Simulation summary

## the reaction RhCp(CO)2* → RhCp(CO)* + CO* on Rh(111) precovered with 5.1 H per nm², 1.57 nm² cell
rev-vdW-DF2 results
dTS(Rh-C), breaking bond: 2.54 Å
rigid-slab imaginary frequency at the first-order saddle point, given as a positive number: 106 cm^-1
net Bader charge of the adsorbate at the transition state: -0.01 e
ZPE correction to Ea,fwd: -0.01 eV

## hydroxylated monoclinic ZrO2(-111), with 4.5 bridging OH per nm², reaction O-H* + Mo(NtBu)2(NMe2)2 → O-Mo(NtBu)(NHtBu)(NMe2)2* (Mo(NtBu)2(NMe2)2 = bis(tert-butylimido)bis(dimethylamido)molybdenum), 1.33 nm² cell
r²SCAN+rVV10 results
H–N separation at the saddle point for the bond that forms: 1.15 Å
Mo–O separation at the saddle point for the bond that forms: 2.20 Å
dTS(O–H) of the bond cleaved in the reaction: 1.38 Å
lower limit of the transition-state imaginary frequency: 122 cm^-1

## amorphous SiO₂ with 4.1 OH per 100 Å² of surface, reaction Ru(PhEt)(Et-chd) → Ru(PhEt)* + Et-chd (Ru(PhEt)(Et-chd) = (1-ethyl-1,4-cyclohexadiene)(ethylbenzene)ruthenium) at a full inhibitor layer of acetic acid (bound by AcOH + OH* → C2H3O2* + H2O; 3.4 per nm²), A = 1.45 nm², P = 10 Pa
transition-state theory on r²SCAN+rVV10 results
remark: not checked against measurements; from a constrained structure, not a true saddle; one patch of a glass that a learned potential made; the constraint may raise the top; the slab has a lower form; the true top may be higher; with estimated vibrations
base-10 logarithm of the per-site net rate in s⁻¹ at 150 °C, assuming no competing reactions: -30.5
base-10 logarithm of the per-site net rate in s⁻¹ at 250 °C, assuming no competing reactions: -25.1
base-10 logarithm of the per-site net rate in s⁻¹ at 350 °C, assuming no competing reactions: -21.4

## thermal ALD of Ru on Ru(0001) from Ru(cymene)(tmm), then O2, then H2, doses: 10 Pa for 2 s then 100 Pa for 10 s then 100 Pa for 10 s, with 5 s purges, cymene: p-cymene, tmm: trimethylenemethane
a mean-field microkinetic model on r²SCAN+rVV10//rev-vdW-DF2 (worse than guessing on published processes) results
remark: this model missed its lab check; the model has no sink for the precursor's carbon, so any that stays limits growth; no growth of Ru, with solid RuO2 favoured; that may be false, as this functional puts deposition too far uphill
net growth per cycle (GPC) of Ru at 100 °C: 0.00 atoms/nm²

## C–Au pair (neutral atoms, isolated), state: lowest found, energy reference: free atoms
scalar-relativistic ωB97M-V results
remark: not checked against measurements
interaction energy at a separation of 0.2 Å: 7470.8 eV
interaction energy at a separation of 0.25 Å: 4610.2 eV
interaction energy at a separation of 0.3 Å: 3020.3 eV
interaction energy at a separation of 0.35 Å: 2038.2 eV
interaction energy at a separation of 0.4 Å: 1417.4 eV
interaction energy at a separation of 0.45 Å: 1016.3 eV

## wurtzite gallium nitride in P6₃mc, #186, gallium-site rhodium
r²SCAN with HSE06 band edges results
zero-phonon line (ZPL) for hole capture at q = 0: 1.65 eV
lattice reorganization energy λ (h⁺ capture, initial q = 0): 0.49 eV
average phonon energy ⟨ħω⟩ for hole trapping at a defect of charge 0: 66 meV
lower limit on the Huang–Rhys factor for hole capture by a center of charge 0: 7.4
classical activation barrier to radiationless hole capture at a centre of charge 0: 0.69 eV
PL FWHM (300 K, hole capture, initial charge 0): 0.46 eV

## gas-phase ligand exchange Pt(MeCp)(CH3)3 + AlH(CH3)2 → PtH(MeCp)(CH3)2 + Al(CH3)3
ωB97X-D3(BJ) results
d(Pt–H) of the new bond in the first product: 1.54 Å
MBO(Pt–H) for the new bond in the first product: 0.87
Pt Hirshfeld charge (first product): 0.41 e
Al-C bond length in the second product (bond formed by the reaction): 1.96 Å
Mayer bond order of the new Al-C bond in the second product: 1.05
Hirshfeld charge on Al in the second product: 0.59 e

## bare Co(0001), C atom (in CH3Al; bonded to 3 H and Al) of reacted AlMe2Cl (split into CH3Al (on Co), CH3 (on Co) and Cl (on Co)), coverage 1.19 per nm²
r²SCAN ΔSCF on r²SCAN+rVV10 geometries results
remark: not checked against measurements; other products may be lower; the hole is probably overscreened in this small cell
C 1s XPS chemical shift vs. gas-phase Al(CH3)2Cl (its C bonded to 3 H and Al), corrected by adding the work function of the surface without the adsorbate: -1.27 eV
final-state (screening) part of the C 1s shift (relative to C bonded to 3 H and Al in gaseous AlMe2Cl, after adding the adsorbate-free surface's work function): -2.03 eV

## niobium substituting for tungsten in a free-standing 2H Janus WSSe single layer
HSE06 results
remark: the spin is unsure; such sites, shapes and spins missed their lab check
M_tot (spin only, q = +1): 2 μB

## otherwise H-covered Si(001)-2×1, reaction Si2H5* → SiH* + SiH4(g) (elimination from an adsorbed fragment; the group's SiH3 leaves with one of its own H atoms) at the two atoms of one dimer (Si-Si2H5 and Si-H), 2.36 nm² cell
transition-state theory on rev-vdW-DF2//r²SCAN+rVV10 results
remark: not checked against measurements; the products lie above the transition state
log10 of the rate constant in s⁻¹ at 400 °C: 0.8
log10 of the rate constant in s⁻¹ at 600 °C: 3.7
log10 of the rate constant in s⁻¹ at 800 °C: 5.5
log10 of the rate constant in s⁻¹ at 1000 °C: 6.8

## zinc-blende Si₀.₅Ge₀.₅, silicon-site niobium, ordered alloy, total magnetic moment 0 μB for q = +1 and 1 μB for q = 0
HISS results
remark: one vibration describes it poorly; one charge would lose its carrier to a band; such values missed their lab check
electron–phonon coupling strength (Huang–Rhys factor) in charge state +1, from the geometry of charge state 0: 1.9
ħω_eff, charge state q = +1, along the +1/0 configuration coordinate: 13 meV
electron–phonon coupling strength (Huang–Rhys factor) in charge state 0, from the geometry of charge state +1: 46
ħω_eff, charge state q = 0, along the +1/0 configuration coordinate: 13 meV
spectral width of the emission at T = 0 K (e⁻ capture, initial q = +1): 0.06 eV

## gas-phase reaction SiH2I2 → SiHI + HI
r²SCAN+rVV10//PBE0-D3(BJ) results
remark: the same calculation in ωB97M-V missed its lab check on main-group barriers; the saddle lies below the separated products
activation enthalpy ΔH‡ at 298 K, one step: 249.2 kJ mol⁻¹

## amorphous In-Ga-Zn oxide (In:Ga:Zn = 5:1:3), In atom (bonded to 5 O; to 6 O without the defect; 2.15 Å from the defect) at an O vacancy (charge 0; the missing O was bonded to 2 In, 1 Ga and 1 Zn; nearest metals Ga at 1.8 Å, In at 2.1 Å, In at 2.1 Å, Zn at 2.5 Å and Ga at 3.5 Å)
LAK on r²SCAN geometries results
remark: such values missed their lab check, which had only other elements; a learned potential made the glass
nuclear quadrupole interaction constant C_Q(¹¹⁵In): -136 MHz

## the reaction WO(OH)* + H* → WO* + H2O* on Si-terminated tetragonal WSi2(112)
harmonic transition-state theory on rev-vdW-DF2 results
remark: this method missed its lab check on barriers; the saddle is only one stage's, and another may be higher; DFT didn't follow the whole path
log10 of the forward rate constant in site⁻¹ s⁻¹ at 200 °C and unit coverages: -6.0
log10 of the forward rate constant in site⁻¹ s⁻¹ at 300 °C and unit coverages: -2.8
log10 of the forward rate constant in site⁻¹ s⁻¹ at 400 °C and unit coverages: -0.6
log10(k_rev/s⁻¹) at 300 °C, per site at unit coverages: 8.3

## O dangling bond (backed by one Ge) near the interface of GeO2 on Ge(001), 5.0 Å into the amorphous GeO2 from interface 2, total charge 0, reaction: O-H + H′2 → O-H′ + HH′
HSE06 results
remark: one path at one site in one model; not checked against measurements
initial state (IS) energy with the noninteracting neutral passivated defect and H₂ gas molecule as the reference: -0.01 eV
energy of the transition state with respect to a lone neutral passivated site and a free H₂ molecule: 2.85 eV
final-state energy relative to the isolated neutral passivated site and gas-phase H₂: -0.01 eV

## wet-etch step in which aqueous HF₂⁻ breaks the Si-Ge bond of the SiGe cluster model SiH(OH)₂-GeH₃, plus 3 explicit H2O, etchant conc. 1 M, proceeding associatively
r²SCAN-D4/SMD//B3LYP-D4 results
remark: this method missed its lab check
relative Gibbs energy of the pre-reactive complex (25 °C, separated reactants as zero): 3.9 kJ mol⁻¹
activation free energy from the separated reactants to the first transition state (Si–F bond formation) at 25 °C: 41.3 kJ mol⁻¹
Gibbs free energy of the first intermediate (adduct) relative to the separated reactants at 25 °C: 19.4 kJ mol⁻¹
Gibbs free energy of TS2 (Si–Ge bond cleavage) relative to the separated reactants at 25 °C: 27.1 kJ mol⁻¹
Gibbs free energy change at 25 °C from the separated reactants to the second intermediate, with the bond broken and a new group bonded to the central atom: 0.1 kJ mol⁻¹
Gibbs free energy of TS3 (3 H transfers) relative to the separated reactants at 25 °C: -1.1 kJ mol⁻¹